crystal  case  functional  remark  PDOS of cation plane 1 at the Fermi level [per eV per cation]  PDOS of cation plane 2 at the Fermi level [per eV per cation]  PDOS of cation plane 3 at the Fermi level [per eV per cation]  PDOS of cation plane 4 at the Fermi level [per eV per cation]  PDOS of cation plane 5 at the Fermi level [per eV per cation]  PDOS of cation plane 6 at the Fermi level [per eV per cation]
zero-bias MIM junction of FE Hf0.5Zr0.5O2(001) (Pca2_1) with Ir(110) on both sides  8 cation planes thick, ordered alloy, fcc Ir strained to fit the film, abrupt single-domain model, polarization counted from cubic fluorite, polarized from bottom to top, with one O vacancy in the outermost layer at the bottom interface, one per 79 Å², neutral cell, planes counted from the interface that the polarization points away from  r2SCAN+rVV10  not checked against measurements  0.058  0.0041  0.00023  1.5e-05  2.8e-05  0.00036